| crystal | space group | case | method | largest local magnetic moment (spin contribution) [μB] |
|---|---|---|---|---|
| half-Heusler VCoSb | - | ↑↑ spin arrangement | MGGAC | 1.683 |
| Mg3Mn3Se2Te4 | P3m1 | - | PBEsol+U | 4.380 |
| CuS2C2O6F6 | P-1 | -1.5% uniaxial strain along [010], other dimensions held | HLE16 | 0.565 |
| HfTi2VO8 | #21 | - | SCAN | 0.931 |
| BaNiTe2O8 | #148 | ↑↑ spin arrangement | DFT-HSE06 | 1.687 |
| Na2CoSe2 | Ibam | spins parallel | DFT-HSE06 | 2.461 |
| Na2MnSnTe4 | P-4 | - | DFT (LDA) | 3.753 |
| CuS2O7 | P-1 | at 9 GPa | DFT-r2SCAN | 0.752 |